Simulation summary

With PBE+D3, we obtain for Se in P3121 (-1% uniaxial strain along [0001]) an E_strained − E_unstrained of 0.503 meV atom⁻¹ and a σ_uniaxial (tensile > 0) of -0.641 GPa.